| crystal | symmetry | case | method | remark | result |
|---|---|---|---|---|---|
| tetragonal CZTS | I-42m, tetragonal | ruthenium-on-copper substitution (Ru_Cu), 1-in-8 replacement | r²SCAN | - | calculated gap between filled and empty levels 0.000 eV |
| TaPt2Si3 | - | (010) film, about 9 Å thick (on the ordered crystal's own axes), with V for the outermost Ta | GGA-PBEsol | - | mean distance to the nearest neighbour 2.403 Å; height between the outermost atoms 7.258 Å; distance from a replaced site to the nearest atom of the rest of the film 2.394 Å |
| trigonal Ca2Pd6Sn | P-3, trigonal | neutral palladium vacancy defect (Vac_Pd), 27-atom supercell, referenced to the pure elements | HSE | doubtful: it includes the strain energy of another functional's geometry | defect formation energy 1.4 eV |
| orthorhombic Cr3V | Cmcm, orthorhombic | neutral vanadium vacancy defect (Va_V), V-rich limit, 32-atom supercell | GGA-PBEsol | - | defect formation energy 3.9 eV |
| tetragonal AlBi2Ga | I-42d, tetragonal | - | PET-OMat-S (machine-learned potential) | - | shear modulus (Hill average) 20.86 GPa; Young's modulus (Hill average) 52.28 GPa; elastic constant C11 54.21 GPa; elastic constant C12 25.84 GPa; elastic constant C13 25.85 GPa; elastic constant C33 54.44 GPa |
| CaAg8Zn4 | C2/m | - | HSE | - | density of states within about 0.4 eV of the Fermi level 0.299 states/eV per atom |
| auricupride (AuCu3) | - | antimony-on-copper substitution (Sb_Cu), 1-in-24 replacement | r²SCAN | - | lattice constant a 3.771 Å; mean distance from the doped site to its 12 nearest neighbours 2.758 Å; change in volume per atom 3.082 % |
| hexagonal Ir3Ti | P6_3/mmc, hexagonal | - | PET-MAD-S 1.6 (machine-learned potential) | - | bulk modulus 261 GPa |
| trigonal Bi2O6Sr | P-31m, trigonal | germanium-on-bismuth substitution (Ge_Bi), 1-in-6 replacement | GGA-PBEsol | - | net spin moment of the cell 1 μB; largest spin moment on one atom 0.143 μB |
| hexagonal As2BaHf | P6_3/mmc, hexagonal | neutral barium vacancy defect (Vac_Ba), 32-atom supercell, referenced to the pure elements | MACE-MPA-0 (machine-learned potential) | - | defect formation energy 3.0 eV |
| monoclinic CdMgY2Zn3 | Cm, monoclinic | - | r²SCAN | - | volume 21 Å³/atom |
| Ca2SnTe3 | P-3m1 | - | HISS | - | calculated band gap 2.0 eV |
| Pd2NiAu | R-3m | (11-20) surface, 9.6 Å film | r²SCAN | - | work function 4.7 eV |
| tetragonal CuRh5Ti4 | P4/mmm, tetragonal | neutral rhodium vacancy defect (Vac_Rh) (site 1 of 3), periodic cell with 40 atoms | r2SCAN+SOC | - | density of states within about 0.4 eV of the Fermi level 0.704 states/eV per atom |
| monoclinic NbNiPZr | P2_1/m, monoclinic | (010) face, d_slab = 3.6 Å | r²SCAN | - | mean distance to the nearest neighbour 2.372 Å; distance between the film's outermost nuclei 2.422 Å; shortest distance between two atoms 2.332 Å |
| Hf2Co4Ga3 | C2/m | (010) surface, 8.6 Å film | PET-OMat-S (machine-learned potential) | - | surface energy 1.5 J/m2 |
| Mg12In3Bi | P4/mmm | - | HSE | doubtful | density of states within about 0.4 eV of the Fermi level 0.327 states/eV per atom |
| hexagonal Ga3PdSc2 | P6_3/mmc, hexagonal | (10-10) face, d_slab = 9.1 Å | HSE | - | work function 3.4 eV |
| tetragonal RhSrZn | P4/nmm, tetragonal | (100) face, d_slab = 6.7 Å | HSE03 | doubtful: it includes the strain energy of another functional's geometry | surface energy 0.8 J/m2 |
| 3R-CaGe2 | R-3m | - | rMS-RPBEl | - | density of states within about 0.2 eV of the Fermi level 0.172 states/eV per atom; mean Fermi velocity 4.370 10⁵ m/s |
| trigonal silicon carbide | P3m1, trigonal | lithium-on-silicon substitution (Li_Si) (site 5 of 5), 1-in-35 replacement | GGA-PBEsol | - | net spin moment of the cell 3 μB; largest spin moment on one atom 0.330 μB |
| tetragonal Ag5Al | P4/mmm, tetragonal | neutral aluminum vacancy defect (Vac_Al), Ag-rich limit, 24-atom supercell | AM05 | doubtful: it includes the strain energy of another functional's geometry | defect formation energy 1.0 eV |
| monoclinic CsHSe | P2_1/m, monoclinic | - | GW (G0W0 from r2SCAN) | - | calculated smallest direct gap 4.903 eV |
| orthorhombic AlAu12InPd2 | Cmmm, orthorhombic | - | HSE | - | calculated band gap 0.0 eV |